First-principles data

At the hybrid DFT (HSE06) level, the (100) surface of Zr2Pt2Ga (C2/c) (13.3 Å film) shows an electronic density of states near the Fermi level (within about 0.2 eV) of 0.529 states/eV per atom. According to PET-OMat-S (machine-learned potential), Ni2AuSn (I4/mmm) has a bulk modulus of 145 GPa. According to hybrid DFT (HSE06), substitutional N on the Ge site (next to 1 Ge, 1 Si and 2 Sn) in Si3Ge2Sn (Cm) (1 out of 12) has a calculated ε(lowest unoccupied) − ε(highest occupied) of 0.000 eV. According to DFT (PBEsol), the (110) surface of TaPd5Al4 (P4/mmm) (8.4 Å film) has an electronic density of states near the Fermi level (within about 0.2 eV) of 0.499 states/eV per atom.